Calculated properties

r2SCAN+rVV10 run on defect chalcopyrite MnGa₂S₄ finished: net magnetization = 0.00 Bohr magnetons per atom